N on O's site with added H near the interface of amorphous HfO2 on amorphous In2O3, 5.5 Å into the amorphous In2O3 from interface 1 / TASK (remark: one site in one model; one charge is only metastable; the passivant doesn't stay bonded at the defect; a nearby site is lower; a lower state of another sort isn't counted; includes a wider rearrangement of the stack; an unsure charge correction; the same calculation in HSE06 missed its lab check) / transition level above valence band of amorphous In2O3 (+6/+5) 3.36 eV